When Ru(C2H5)Cp(CO)2 adsorbed on Ru(10-15) precovered with 8.9 O per nm² (surface cell area 1.69 nm²) is calculated with rev-vdW-DF2 (remark: the layer rearranges into a higher form than its reference, and a lower one may exist; the layer has a lower arrangement that the search missed; the search may have missed a lower arrangement of the layer), the Bader net charge Q$_{ads}$ is 0.08 e, the work function shift upon adsorption is -0.56 eV and the maximum harmonic vibrational wavenumber of the adsorbate is 3161 cm^-1.
We ran r²SCAN ΔSCF on HSE06 geometries on an O atom (bonded to 1 Si at 1.64 Å, 1 Hf at 2.15 Å and 1 Zr at 2.21 Å; 3.0 Å from the defect's centre; 0.1 Å into the orthorhombic Hf0.5Zr0.5O2 from the interface) at an O vacancy with added F (charge +1; 0.7 Å into the orthorhombic Hf0.5Zr0.5O2 from the interface) in a stack of orthorhombic Hf$_{0.5}$Zr$_{0.5}$O$_{2}$(100)/amorphous SiO$_{2}$ stack (remark: atoms' shifts narrowly missed their lab check; one small model of the interface; the alloy is an ordered stand-in) and found that its O 1s core-level shift vs. the average line in pristine orthorhombic Hf$_{0.5}$Zr$_{0.5}$O$_{2}$ is 0.84 eV.
We ran HSE06 hybrid DFT on substitutional Sb_Si near the interface of Si$_{4}$O$_{5}$N$_{2}$ with an Si(001) substrate (at a depth of 1.2 Å in amorphous Si$_{4}$O$_{5}$N$_{2}$ from interface 2, with 1 N and 3 O nearest neighbors) (remark: one site in one model; not converged with the cell's size; this method missed its lab check; includes rebonding) and found that its vertical charge transition level above the Si VBM (charge -1 → 0) is 0.50 eV, its lattice relaxation energy following the vertical -1 → 0 transition is 0.53 eV and its configuration coordinate displacement ΔQ for the 0/-1 transition is 13.7 amu^½ Å.
When an extra Ag atom in amorphous W39Si23N38 (relaxed from the largest voids, mean over sites) is calculated with r2SCAN meta-GGA (remark: a learned potential made the glass), the Bader charge of Ag at its equilibrium site is 0.16 e, the QTAIM atomic volume of Ag at the equilibrium position is 17.5 Å^3, the magnetic moment of Ag at its equilibrium site is 0 μB and the shortest Ag–X distance (X = any atom), relaxed geometry is 2.24 Å.
When the Ge-Ge bond of the germanium cluster model GeH(OH)$_{2}$-GeH$_{3}$ undergoing oxidation by H$_{2}$O$_{2}$ plus F⁻ in aqueous solution (stepwise oxidation mechanism, with 3 additional explicit waters, etchant as a preformed complex at 1 M) is calculated with LC-ωPBE-D3(BJ)/SMD//B3LYP-D4 (remark: this method missed its lab check; ωB97M-V's barriers for Ge and SiGe are far above those from measured etch rates), the ΔG‡(25 °C, largest rise from reactants or any earlier minimum) is 153.8 kJ mol⁻¹ and the per-bond log10 TST rate (rate in s⁻¹) for 1 M preassociated etchant at T = 25 °C is -14.1.
We ran ωB97X-D3(BJ) on the transition state of the gas-phase ligand exchange Rh(hfac)(CO)2 + AlH(CH3)2 → RhH(CO)2 + Al(hfac)(CH3)2 (singlet path, step 1 of 2; hfac: hexafluoroacetylacetonate) and found that its interatomic distance R(Rh-O) for the bond cleaved during the reaction is 2.05 Å, its Mayer bond order of the Rh–O bond broken in the reaction is 0.73, its interatomic distance R(Al-H) for the bond cleaved during the reaction is 1.61 Å, its Mayer bond order of the Al–H bond broken in the reaction is 0.82, its Rh-H bond distance (bond that forms during the reaction) is 2.70 Å and its Mayer bond order (MBO) of the Rh–H bond created during the reaction is 0.11.
We ran ωB97M-V//ωB97X-D3(BJ) on the gas-phase proton-transfer reaction TiF$_{4}$ + HBr → TiBrF$_{3}$ + HF and found that its Eckart tunnelling correction κ for the highest-energy TS at 100 °C is 1.3, its Eckart tunnelling correction κ for the highest-energy TS at 200 °C is 1.2, its Eckart tunnelling correction κ for the highest-energy TS at 300 °C is 1.1 and its Eckart tunnelling correction κ for the highest-energy TS at 400 °C is 1.1.
We ran r²SCAN on HSE06 geometries on Mg on In's site next to N on O's site in bixbyite In2O3 (Ia-3) (charge +1, spin 1/2, on the In site with 6 O at a mean 2.19 Å, about C1 symmetry, nucleus: In with 5 O at 2.12 to 2.24 Å and 1 N at 2.29 Å, 2.29 Å from the atom with the most spin) (remark: the isotropic part lacks core polarization) and found that its Fermi contact hyperfine parameter a of ¹¹⁵In is -126 MHz and its axial hyperfine parameter b for indium-115 (with A∥ = a + 2b) is 2.28 MHz.
When the reaction Fe(CO)5 → Fe(CO)4* + CO (neutral ligand's displacement) on α-cristobalite SiO$_{2}$(101) with 4.9 single Si-OH groups per nm² (1.63 nm² surface cell) is calculated with transition-state theory on ωB97M-V//r²SCAN+rVV10 (remark: not checked against measurements), the log10 k$_{ads}$→TS (k in s⁻¹) at 300 °C is -0.7 and the log10 k$_{ads}$→TS (k in s⁻¹) at 400 °C is 1.4.
When the ligand transfer F* + Hacac → acac* + HF, which hands acac to a top Sc atom (originally bonded to 6 F) on hexacoordinate site on the (100) face of ScF$_{3}$ (1.62 nm² surface cell) is calculated with r²SCAN+rVV10 (remark: the saddle covers only part of the step), the ZPE(TS) − ZPE(adsorbed state) is -0.04 eV and the change in zero-point energy from the separated reactants to the transition state is -0.01 eV.
When Li on B's site in Al7BN8 (Cm) (an ordered alloy) is calculated with r2SCAN meta-GGA, the Li–N nearest-neighbour bond length for charge +4 is 1.91 Å, the Li displacement from the ideal lattice site, charge state +4 is 1.18 Å, the Li–N nearest-neighbour bond length for charge -1 is 2.01 Å, the Li displacement from the ideal lattice site, charge state -1 is 0.24 Å, the Li–N nearest-neighbour bond length for charge -2 is 2.03 Å and the Li displacement from the ideal lattice site, charge state -2 is 0.07 Å.
When C$_\text{O}$ in MgO (net spin moment: 0 μB for charge +4, 1 μB for charge +3) is calculated with HSE06 hybrid DFT (remark: it has rearranged away from the named sites; one charge is never the lowest (negative U); an unsure charge correction; the carrier changes its orbital on the way; such barriers missed their lab check, and real ones can be far lower), the non-radiative electron-capture barrier by Marcus theory, starting from charge state +4 is 0.34 eV, the classical h⁺ capture barrier (CCD curve crossing, q$_{initial}$ = +3) is 0.00 eV and the Marcus-theory energy barrier to hole capture, initial charge +3 is 0.01 eV.
When α-In$_{2}$Se$_{3}$-prototype In$_{2}$Te$_{3}$ bilayer (top layer fourfold side up, bottom layer fourfold side down) sliding from AbBcA BaCcB to AbBcA CbAaC (stacking order: bottom → top, anions: uppercase) is calculated with rev-vdW-DF2 (remark: not checked against measurements; a layer's own planes slip at some shifts, so it may keep its form only by symmetry), the in-plane lattice constant held at the single-layer value is 4.347 Å, the change in the electrostatic potential jump, upper minus lower vacuum is -129.6 mV and the switchable 2D polarisation (half the magnitude of the change in vertical dipole per unit area) is 0.574 pC/m.
When the Y$_\text{La}$-N$_\text{O}$ associate in hexagonal La$_{2}$O$_{3}$ (charge 0, spin 1/2, on the O site with 6 La at a mean 2.73 Å, about Cs symmetry, nucleus: La with 6 O at 2.35 to 2.73 Å and 1 N at 2.87 Å, 2.87 Å from the atom with the most spin) is calculated with r²SCAN on HSE06 geometries, the spin density integrated over the atom's Voronoi cell is -0.002 electrons.
When Ir$_\text{Si}$ in zircon-type ZrSiO$_{4}$ is calculated with r2SCAN meta-GGA, the iridium Bader net charge at a total defect charge of +3 is 2.31 e, the iridium Bader net charge at a total defect charge of +2 is 2.14 e, the iridium Bader net charge at a total defect charge of +1 is 1.88 e, the iridium Bader net charge at a total defect charge of 0 is 1.65 e, the iridium Bader net charge at a total defect charge of -2 is 1.01 e and the iridium Bader net charge at a total defect charge of -4 is 0.29 e.
We ran HSE06 hybrid DFT on Ga_Si near the Si$_{3}$N$_{4}$/Al$_{0.25}$Ga$_{0.75}$N polar-face interfaces (2.8 Å into the amorphous Si3N4 from interface 2, the N face, (000-1), of Al0.25Ga0.75N against Si3N4, at a site bonded to 4 N) (remark: one site in one model; one charge is only metastable; the glass itself may hold the carrier; not converged with the cell's size; this method missed its lab check) and found that its energy of the -1/-3 transition level relative to the valence-band edge of Al$_{0.25}$Ga$_{0.75}$N is 4.67 eV, its energy from the -1/-3 defect transition level up to the Al$_{0.25}$Ga$_{0.75}$N CBM is -0.95 eV, its ε(-1/-3) − E$_{VBM}$, a-Si$_{3}$N$_{4}$ is 4.07 eV, its E$_{C}$ − E$_{t}$ (-1/-3, a-Si$_{3}$N$_{4}$) is 0.38 eV, its energy of the -2/-3 transition level relative to the valence-band edge of Al$_{0.25}$Ga$_{0.75}$N is 4.27 eV and its energy from the -2/-3 defect transition level up to the Al$_{0.25}$Ga$_{0.75}$N CBM is -0.55 eV.
We ran rev-vdW-DF2 on MoOCl$_{4}$* → MoCl$_{4}$* + O* on Mo(110) already carrying 10.7 × 10¹⁴ CO/cm² (surface cell area 1.12 nm²) (remark: this method missed its lab check on clean surfaces' barriers; a pose with a barely broken bond is lower; an adsorbed state may be short-lived; it may split as it lands; the layer rearranges into a higher form than its reference, and a lower one may exist; only an estimate, as no saddle converged) and found that its energy barrier for the surface reaction from the adsorbed initial state is 0.06 eV.
When IrF$_{6}$(ads) → IrF$_{5}$(ads) + F(ads) on Ir(211) at a F precoverage of 11.0 nm⁻² (surface cell area 1.09 nm²) is calculated with rev-vdW-DF2 (remark: this method missed its lab check on clean surfaces' barriers; the layer rearranges into a higher form than its reference, and a lower one may exist; the barrier may be too high, as the path starts above the reactants' lowest state; a lower path, on which other bonds change too, may exist), the energy barrier for the surface reaction from the adsorbed initial state is 0.91 eV.
When an O atom (bonded to 1 In and 3 Zn; 3.30 Å from the defect) at interstitial H (charge -1; as a hydroxyl; nearest metals In at 2.6 Å, Zn at 2.7 Å, In at 2.7 Å, Zn at 2.9 Å and Zn at 2.9 Å) in amorphous ternary oxide containing indium and zinc in a mole ratio of 1 to 3 is calculated with r2SCAN meta-GGA (remark: not checked against measurements; a learned potential made the glass; it may ionize in a larger cell; metals trap two of the electrons, and in HSE06 such forms are almost never as stable as charge +1; includes a lasting rearrangement of the glass; without the cell's charged background, about 0.2 eV higher per unit of positive charge; with the core hole its sign may differ), the initial-state oxygen 1s core-electron binding energy minus its mean value in the film without defects is 0.00 eV and the initial-state O 1s core-level shift (CLS) from the same atom's binding energy in the pristine structure is -0.06 eV.
We ran HSE06 hybrid DFT on Li on Sb's site in stibnite Sb2S3 (Pnma) (on the 4c site with 6 S neighbours at a mean 2.84 Å) (remark: a further charge may be stable; a lower state may be missing) and found that its q$_{max}$ (stable charge states) is 0.00 e and its lowest charge state that is stable is -2 e.
We ran r²SCAN with a full core hole on an O atom (neighbours Ga at 1.86 Å (which has 4 O), Zn at 2.10 Å (4 O), Zn at 2.19 Å (4 O), In at 2.19 Å (5 O); 2.37 Å from the defect) at an O vacancy (charge 0; the missing O was bonded to 2 In, 1 Ga and 1 Zn; nearest metals In at 1.9 Å, In at 2.2 Å, Ga at 2.4 Å, Zn at 3.0 Å and Zn at 3.4 Å) in amorphous In-Ga-Zn oxide (In:Ga:Zn = 2:1:3) (1 eV broadening, energy scale calibrated to ZnO's measured peak) (remark: not checked against measurements; a learned potential made the glass; includes a lasting rearrangement of the glass) and found that its X-ray absorption cross-section σ at O K-edge peak 1 of 3 is 1.12 Mb, its O K-edge XAS intensity at the top of peak 2 of 3 (as a cross section) is 0.65 Mb and its O K-edge XAS peak height (absolute cross section, 3rd of 3 peaks) is 0.36 Mb.
We ran ωB97M-V//r²SCAN+rVV10 on the ligand transfer F* + MoO2Cl2 → Cl* + MoO2FCl, which hands Cl to a top La atom (originally bonded to 9 F) on LaF$_{3}$(0001) facet (1.33 nm² surface cell) (remark: not checked against measurements; other bonds change too) and found that its ΔE$_{rxn}$ (separated reactants → separated products) is -0.17 eV, its E(adsorbed products) − E(separated reactants) is -1.48 eV and its energy change on desorption of the gaseous product is 1.31 eV.
We ran PBEsol ΔSCF on r²SCAN+rVV10 geometries on a surface N atom (bonded to H and Si, and to Si of the adsorbate; donating an H bond to N; level with the adsorbate-free surface's top heavy atom) beside the adsorbed product of the step N-H* + SiH3(NSi2H6) → N-SiH2(NSi2H6)* + H2 on NH$_{2}$/NH-terminated β-Si$_{3}$N$_{4}$(0001) with 6.0 NH$_{2}$ nm⁻² and 6.0 NH nm⁻² (surface coverage 0.67 nm⁻²) (remark: its lab check passed, but had no case like this; the product may have lower forms) and found that its binding energy E$_{b}$ of the nitrogen 1s level with respect to the vacuum level of the surface without adsorbates (calibrated to one measured line) is 401.52 eV and its N 1s relative binding energy (substrate line set to zero) is 0.97 eV.
We ran LAK on r²SCAN geometries on an O atom (bonded to 3 Ga; 2.99 Å from the defect) (the lower in coupling of 2 such) at an O vacancy holding one H (charge +1; as H on metal; the missing O was bonded to 1 In and 2 Ga; nearest metals Ga at 2.0 Å, In at 2.1 Å, Ga at 3.0 Å, Ga at 3.1 Å and Ga at 3.6 Å) in amorphous ternary oxide containing indium and gallium in a mole ratio of 1 to 5 (remark: such values missed their lab check; a learned potential made the glass) and found that its ¹⁷O quadrupolar coupling constant C_Q is 4.67 MHz.